DFT results

r2SCAN gives monoclinic Gd3Si2O6Cl5 (C2/m) an electron effective mass mn* (density of states) of 25 m₀, an effective density of states at the conduction band edge at 300 K of 3.2e+21 cm⁻³, an E(next same-spin CB) − E(lowest CB) of 0.01 eV, an effective mass (holes) of 5.8 m₀, a mdh* of 6.0 m₀ and an effective DOS Nv (T = 300 K) of 3.7e+20 cm⁻³.

r2SCAN+rVV10 shifted to the HSE06 gap predicts that tetragonal In3AlSb4 (I-42m) has a long-wavelength index of refraction of 3.54, a high-frequency relative permittivity of 12.5, an index of refraction n for 589 nm light of 5.02, a double refraction at long wavelengths of 0.017, a birefringence at a wavelength of 589 nm of 0.080 and a lowest photon energy with direct absorption coefficient α_dir ≥ 1 μm⁻¹ of 0.92 eV.

r2SCAN gives orthorhombic Sc4Mg2Zr (Cmmm) an asymptotic Curie temperature of 126 K.

r2SCAN gives tetragonal HgBeS2 (I-42d) a 5d-projected electron count per Hg site in the occupied bands of 10, a DOS-weighted average of E − E_VBM over occupied Hg 5d states of -6.26 eV, a 3p-projected electron count per S site in the occupied bands of 4.7 and a DOS-weighted average of E − E_VBM over occupied S 3p states of -2.62 eV.

r2SCAN gives tetragonal TiMnRh2 (P4/mmm) an Im ε_inter at ħω = 3 eV of 25 and an Im ε_inter at ħω = 5 eV of 11.

r2SCAN+U gives trigonal NaCoScCl6 (P-31c) a distance to the convex hull of 3 meV/atom and a density of 2.62 g/cm³.

r2SCAN gives NiGaCr4Se8 (F-43m) a shear modulus of 37.9 GPa, an elastic modulus (E) of 97.6 GPa, a Poisson's ratio of 0.29, a density of 5.63 g/cm³, a bulk modulus B of 76.5 GPa and an elastic anisotropy index Aᵁ of 0.02.

r2SCAN predicts that rhombohedral TlSc3(BO3)4 (R32) has a formation enthalpy of -2.86 eV/atom.

r2SCAN+U predicts that In2NpBr4Cl2 (C2/m) has a mean Bader effective charge QB of In of 0.79 e, a mean Bader effective charge QB of Np of 2.22 e, a mean Bader effective charge QB of Br of -0.62 e and a mean Bader effective charge QB of Cl of -0.67 e.

r2SCAN+rVV10 predicts that RbTlPuCl6 (P-31c) has a minimum Pu–Cl interatomic distance of 2.60 Å, a minimum Tl–Cl interatomic distance of 3.17 Å and a minimum Rb–Cl interatomic distance of 3.28 Å.

r2SCAN predicts that trigonal HfTi2C3 (P-3m1) has a DOS(EF) (with SOC) of 0.13 per eV per atom and a cohesive energy Ec including the spin-orbit interaction of 7.33 eV/atom.

r2SCAN shifted to the HSE06 gap + SOC predicts that rhombohedral Rb4YbI6 (R-3c) has a long-wavelength index of refraction of 1.72, a high-frequency relative permittivity of 2.97, an index of refraction n for 589 nm light of 1.76, a double refraction at long wavelengths of 0.005, a birefringence at a wavelength of 589 nm of 0.008 and a lowest photon energy with direct absorption coefficient α_dir ≥ 1 μm⁻¹ of 3.03 eV.

r2SCAN+rVV10 gives triclinic C18H12O14Yb2 (P-1) an elastic constant C44 of 11.0 GPa, an elastic constant C55 of 14.3 GPa, an elastic constant C66 of 21.5 GPa, an elastic constant C14 of 6.2 GPa, an elastic constant C15 of -6.2 GPa and an elastic constant C16 of -13.7 GPa.

HSE06 predicts that rhombohedral Pb8Cd(BO3)6 (R-3) has a calculated Eg of 4.04 eV.

r2SCAN gives tetragonal Ca2MgZn3Ge4 (P-4m2) an unscreened plasma energy of the conduction electrons of 4.90 eV, a minimum unscreened ħω_p over polarizations of 1.42 eV, an energy of the lowest plasmon mode of 13.89 eV, a solar absorptance αs (opaque) of 45 %, a fraction of daylight transmitted by a 10-nm-thick film of 22 % and a width of the hyperbolic frequency range of 0.80 eV.

r2SCAN+rVV10 gives triclinic C11H13ON4Cl (P1) an electron m* at 16° relative to [110] of 2.1 m₀ and an electron effective mass at 22° from the a axis of 3.1 m₀.

r2SCAN gives Cu5Zn7Ga (Imm2) a 3d-projected electron count per Cu site in the occupied bands of 9.8, a mean energy of the filled copper 3d states measured from the Fermi level of -3.70 eV, a 3d-projected electron count per Zn site in the occupied bands of 10, a mean energy of the filled zinc 3d states measured from the Fermi level of -7.86 eV, a 4s-projected electron count per Ga site in the occupied bands of 1.5 and a mean energy of the filled gallium 4s states measured from the Fermi level of -6.58 eV.

r2SCAN+U predicts that monoclinic Sr2CePuO6 (P2_1/c) has a spin splitting between the valence band edges of 1.19 eV and an E_CBM(opposite spin) − E_CBM of 0.03 eV.

r2SCAN gives monoclinic Hf2IrGa (P2_1/m) an Im ε_inter at ħω = 3 eV of 13 and an Im ε_inter at ħω = 5 eV of 11.

r2SCAN+rVV10 predicts that C14H14N2Na2O5 (Pc) has a bulk/shear modulus ratio of 1.95, a longitudinal speed of sound of 4.27 km s⁻¹, a transverse acoustic velocity of 2.36 km s⁻¹, a mean sound velocity vm of 2.63 km s⁻¹, a Debye temperature of 376 K and a κ_min of 1.2 W/m-K.

r2SCAN+rVV10 gives monoclinic C14H12Fe2N2O6 (P2_1/c) a 2p-projected electron count per N site in the occupied bands of 3.4, a DOS-weighted average of E − E_VBM over occupied N 2p states of -5.62 eV, a 1s-projected electron count per H site in the occupied bands of 0.7, a DOS-weighted average of E − E_VBM over occupied H 1s states of -5.48 eV, a 3d-projected electron count per Fe site in the occupied bands of 6.8 and a DOS-weighted average of E − E_VBM over occupied Fe 3d states of -1.60 eV.

r2SCAN gives orthorhombic La2Cu3Ag (Fmmm) an unscreened plasma energy of the conduction electrons of 4.67 eV, a minimum unscreened ħω_p over polarizations of 3.94 eV, an energy of the lowest plasmon mode of 11.37 eV, a −ε′/ε″ (633 nm) of 1.6, a solar absorptance αs (opaque) of 32 % and a fraction of daylight transmitted by a 10-nm-thick film of 50 %.

r2SCAN gives cubic TiCoNiGa (F-43m) an Im ε_inter at ħω = 0.5 eV of 11, an Im ε_inter at ħω = 0.75 eV of 9.3, an Im ε_inter at ħω = 1 eV of 14, an Im ε_inter at ħω = 1.25 eV of 16, an Im ε_inter at ħω = 1.5 eV of 17 and an Im ε_inter at ħω = 2 eV of 32.

r2SCAN+rVV10 gives Cs2PaU2S6 (C2/m) a net magnetization of 0.23 T.

r2SCAN gives orthorhombic Zr2TaAg (Pmmm) a 4d-projected electron count per Zr site in the occupied bands of 3.1, a mean energy of the filled zirconium 4d states measured from the Fermi level of -1.69 eV, a 5d-projected electron count per Ta site in the occupied bands of 4.0, a mean energy of the filled tantalum 5d states measured from the Fermi level of -1.60 eV, a 4d-projected electron count per Ag site in the occupied bands of 9.7 and a mean energy of the filled silver 4d states measured from the Fermi level of -5.39 eV.

r2SCAN gives tetragonal Rb2KInF6 (I4/m) a minimum In–F interatomic distance of 2.08 Å, a minimum K–F interatomic distance of 2.55 Å and a minimum Rb–F interatomic distance of 2.87 Å.

r2SCAN predicts that orthorhombic La2Au2Si3 (Cmcm) has a calculated band gap in the presence of spin-orbit coupling of 0.00 eV.

r2SCAN predicts that trigonal Np2H2TeS (P-3m1) has a DOS-weighted average of E − E_VBM over occupied Te 5s states of -10.89 eV, a 5p-projected electron count per Te site in the occupied bands of 4.2, a DOS-weighted average of E − E_VBM over occupied Te 5p states of -2.41 eV, a 3p-projected electron count per S site in the occupied bands of 4.5 and a DOS-weighted average of E − E_VBM over occupied S 3p states of -3.86 eV.

r2SCAN predicts that Mg2ZnF6 (P-3m1) has a formation enthalpy of -3.35 eV/atom.

r2SCAN+rVV10 predicts that Y3Se (P-6m2) has a (ρλ)_max (worst transport axis) of 106 ×10⁻¹⁶ Ω m².

r2SCAN gives cubic barium yttrium oxide (BaY2O4) (Fd-3m) an elastic constant C11 of 138 GPa, an elastic constant C12 of 98.6 GPa and an elastic constant C44 of 48.5 GPa.

r2SCAN+rVV10 predicts that triclinic C16H20Co3N14O12 (P-1) has an electron effective mass m* along a direction tilted 11° from the reciprocal axis b* of 10 m₀, an electron effective mass at 12° from the a axis of 16 m₀ and an electron effective mass at 14° from the normal to the ab plane of 48 m₀.